DFT results

Formula; Space group; Case; Theory; Result
Sn2Ge3; Cm; -; r2SCAN; average DOS within approximately ±0.4 eV of the Fermi level 0.066 states/eV per atom
ScHfIrPd; No. 216; (110) slab, film 9.2 angstroms in thickness; PBEsol; E_surf 1.56 J/m²
KLa2TaO6; No. 146; -; DD-r²SCANH; "computed maximum gap around the Fermi energy 6.172 eV; computed HOMO-LUMO energy gap ΔEHL 6.172 eV"
SnZrBr6; No. 148; (11-20) slab, film 17.1 angstroms in thickness; HISS; electron affinity (EA) 4.73 eV
Ca2AgAl7; No. 99; neutral carbon in an interstitial position, 40-site supercell; r2SCAN; displacement d_max of the most displaced host atom 0.209 angstrom
Ba2SrAu6; No. 191; (10-10) slab, film 7.1 angstroms in thickness; r2SCAN; computed bandgap energy 0.00 eV
Mg3CdZn4S8; P3m1; Bi substituting for Mg (site 1 of 3), 1 in 9; HSE06; substitution energy 4.49 eV
V2PdAgS4; No. 164; -; r2SCAN; volume 16.5 Å3/atom